{"formula": "amorphous SiO2 with 4.1 OH per nm²", "case": "etch step (*O)SiCl3 + Cl2(g) → *OCl + SiCl4(g) (Cl2 breaking the last Si-O back bond; once the site has reacted with 2 HCl), at the Si that starts bonded to O at 1.61, Cl at 2.01, Cl at 2.03 and Cl at 2.04 Å, whose 1.61 Å bond breaks, 1.45 nm² cell", "xc": "r2SCAN+rVV10", "remark": "one patch of a glass that a learned potential made; one site of one small amorphous model; the surface is metastable, as it has a lower form", "vibrational zero-point correction to ΔE_ads of the unreacted molecule [eV]": 0.02, "zero-point energy correction to the reaction energy from separated reactants to separated products [eV]": -0.01}